Calculated properties

According to PBE0-D3(BJ)//ωB97X-D3(BJ), the reaction CrOCl3(g) → CrCl3(g) + O(g) (remark: not checked against measurements) has a bond dissociation energy at 0 K of 3.65 eV.
At the RPBE//rev-vdW-DF2 level, SiI4 adsorbed on Mo/Si-terminated tetragonal MoSi2(110) (remark: the same calculation in rev-vdW-DF2 missed its lab check) shows an adsorption energy (negative if bound) of -1.49 eV and a formation energy (against HI(g), SiH4(g) and H2(g)) of -3.81 eV.
At the harmonic transition-state theory on RPBE//rev-vdW-DF2 level, the dissociation of adsorbed CHC into adsorbed C2 and H on the Al/Rh-terminated RhAl(110) surface shows a log10 of the forward rate constant in s⁻¹ (200 °C) of 0.8, a log10 of the forward rate constant in s⁻¹ (300 °C) of 3.0, a log10 of the forward rate constant in s⁻¹ (400 °C) of 4.6 and a log10 of the backward rate constant in s⁻¹ (300 °C, per site at unit coverages) of 4.4.
According to optB88-vdW//rev-vdW-DF2, Ti(N(CH3)2)2Cl2 adsorbed on Al-terminated γ-TiAl(110) (remark: the same calculation in rev-vdW-DF2 missed its lab check) has an adsorption energy (negative if bound) of -2.41 eV and a formation energy (against Ti(s), CH4(g), NH3(g), HCl(g) and H2(g)) of -2.67 eV.
According to scalar-relativistic r2SCAN, an isolated pair of neutral Na atoms (lowest electronic state found) has an energy of the next electron configuration found above the lowest (0.1 Å apart) of 0.42 eV, an energy of the next electron configuration found above the lowest (0.25 Å apart) of 0.33 eV, an energy of the next electron configuration found above the lowest (0.3 Å apart) of 0.67 eV, an energy of the next electron configuration found above the lowest (0.35 Å apart) of 1 eV and an energy of the next electron configuration found above the lowest (0.7 Å apart) of 0.85 eV.
At the HISS level, an O vacancy with added H near the interface of amorphous Al2O3 on amorphous InGaZnO4 (1.4 Å into the amorphous Al2O3 from interface 2) (remark: one site in one model; not checked against measurements) shows a binding energy (positive if bound) relative to a free H atom (charge +1 before and after) of 4.20 eV.
At the RPBE//rev-vdW-DF2 level, the reaction AlH3(N(CH3)3)* → AlH3* + N(CH3)3* on Al/Ni-terminated NiAl(110) precovered with 22.4 Ni per nm² (supercell area of 0.94 nm²) (remark: a bond is so stretched that an adsorbate may be little more than its pieces; an adsorbed state may be short-lived; it may split as it lands; the barrier may be far too high, as the path may not begin at the reactant's lowest pose; only an estimate, as no saddle converged) shows an activation barrier from the adsorbed reactant of 0.87 eV.
According to B3LYP-D4/C-PCM, the first intermediate in the cleavage of the Ge–O bond of the GeO2 cluster model GeF3-OGe(OH)3 by H3PO4 in aqueous solution (3 further explicit waters, etchant at 1 mol/L, associative path; at this point: adduct) has a Ge-O distance (bond to the leaving group) of 1.775 Å.
According to r2SCAN, Si on C's site near the interface of SiO2 on the polar faces of 4H-SiC (1.1 Å into the 4H-SiC from interface 1, the Si face, (0001), of 4H-SiC against SiO2, at a site bonded to 4 Si, Fermi level at the VBM of 4H-SiC, against Si and graphite) (remark: one site in one model; not checked against measurements) has a formation energy (charge +2) of 4.09 eV, a formation energy (charge +1) of 3.42 eV and a formation energy (charge 0) of 3.34 eV.
According to optB88-vdW//rev-vdW-DF2, RuO4 adsorbed on Ru(0001) (remark: the same calculation in rev-vdW-DF2 missed its lab check; some starts fell apart, so it may be short-lived) has an adsorption energy (negative if bound) of -4.70 eV and a formation energy (against Ru(s), H2O(g) and H2(g)) of 1.39 eV.
According to HSE06 on r2SCAN geometries, an O atom (bonded to 2 In and 1 Ga at 1.85 to 2.22 Å) in amorphous InGaZnO_x (In/Ga/Zn molar ratio 1/1/2) (sample 6, generated by quenching, no defect introduced) (remark: such values missed their lab check; a learned potential made the glass) has a quadrupole coupling C_Q of ¹⁷O of 6.08 MHz.
At the r2SCAN-D4//ωB97X-D3(BJ) level, H + GeH4 → H2 + GeH3 (abstraction, gas phase) shows a reaction enthalpy at 298 K of -82.2 kJ/mol.
According to ωB97M-V//ωB97X-D3(BJ), the electron-attachment-induced fragmentation of vapor-phase SeCl3 into SeCl2⁻ and neutral Cl (remark: not checked against measurements) has a thermochemical threshold energy at 0 K of -1.38 eV.
According to r2SCAN ΔSCF, a Ga atom (neighbours O at 1.83, 1.83 and 1.84 Å; H at 1.68 Å; nearest metal Ga at 2.93 Å; 1.68 Å from the defect) at an O vacancy holding one H (charge -1; as H on metal; the missing O was bonded to 1 In and 2 Ga; nearest metals Ga at 1.8 Å, Ga at 2.0 Å, Ga at 2.8 Å, In at 3.0 Å and Zn at 3.3 Å) in amorphous InGaZnO_x (In/Ga/Zn molar ratio 1/3/2) (remark: not checked against measurements; a learned potential made the glass; metals trap two of the electrons, and in HSE06 such forms are almost never as stable as charge +1; includes a lasting rearrangement of the glass; without the cell's charged background, about 0.2 eV higher per unit of positive charge) has a core-level Ga 2p binding-energy shift (relative to its element's mean in the defect-free film) of 0.10 eV.
According to RPBE//rev-vdW-DF2, NH3 adsorbed on the Al/Co termination of CoAl(110) (remark: the same calculation in rev-vdW-DF2 missed its lab check on binding energies) has a harmonic free energy of adsorption at 10 Pa (200 °C) of 0.66 eV, a harmonic free energy of adsorption at 10 Pa (300 °C) of 0.88 eV and a harmonic free energy of adsorption at 10 Pa (400 °C) of 1.10 eV.
At the RPBE//r2SCAN+rVV10 level, the reaction AlBr3* → Al vacancy + AlBr3(g) at a top Al atom (originally bonded to 5 F) on amorphous AlF3 model (1.39 nm² supercell) (remark: not checked against measurements; a state may be metastable; one site of one small amorphous model) shows a desorption energy of the etch product of 0.84 eV.